Simulation summary

crystal  system  functional  remark  binding energy (positive if they attract) (Fermi level at mid-gap) [eV]  binding energy (positive if they attract) (Fermi level at the conduction band's bottom) [eV]
m-hafnium oxide  pair made of a Hf monovacancy and Zr replacing Hf (V_Hf–Zr_Hf)  DFT-HSE06  Zr_Hf–v_Hf(-4) may not be converged; v_Hf(-4) may not be converged  0.09  -0.01